Computed values

Formula & Symmetry & Method & Remark & Result \\
\hline
Ga$_{3}$Al$_{2}$As$_{4}$Sb & R3m & PBEsol & - & single-crystal elastic constant C44 33.67 GPa \\
Fe$_{2}$SeO$_{6}$ & P4$_{2}$/mnm & SevenNet-0 (machine-learned potential) & not the ground state & single-crystal elastic constant C44 80.67 GPa; maximum zone-centre vibrational frequency of the computational cell 744.6 cm⁻¹; polycrystalline Poisson's ratio ν (Hill average) 0.273; v$_{L}$ (polycrystal) 7.404 km s⁻¹; S-wave velocity of the polycrystalline material 4.135 km s⁻¹; elastic-constant Debye temperature T$_{D}$ 629.0 K \\
GdNiSi & P4/nmm & PET-OMat-S (machine-learned potential) & - & single-crystal elastic constant C44 48.64 GPa; polycrystalline Poisson's ratio ν (Hill average) 0.277; v$_{L}$ (polycrystal) 4.440 km s⁻¹; S-wave velocity of the polycrystalline material 2.467 km s⁻¹; elastic-constant Debye temperature T$_{D}$ 311.6 K \\
LiBaGaP$_{2}$ & I$\bar{4}$m2 & MACE-MPA-0 (machine-learned potential) & - & single-crystal elastic constant C44 16.32 GPa; polycrystalline Poisson's ratio ν (Hill average) 0.285; v$_{L}$ (polycrystal) 4.245 km s⁻¹; S-wave velocity of the polycrystalline material 2.328 km s⁻¹; elastic-constant Debye temperature T$_{D}$ 276.0 K \\